| Crystal | Space group | Functional | Remark | Result |
|---|---|---|---|---|
| BiSb3S6 | R3m | SevenNet-l3i5+D3(BJ) (machine-learned potential) | without LO-TO splitting | highest Γ-point phonon frequency 288 1/cm |
| NbMoIr6 | P-6m2 | SevenNet-0 (machine-learned potential) | - | C44 71.41 GPa; Voigt-Reuss-Hill Poisson ratio ν_VRH 0.388; vL (polycrystal) 4.676 km/s; aggregate shear-wave velocity VS 2.002 km/s; elastic Debye temperature θD 273.1 K |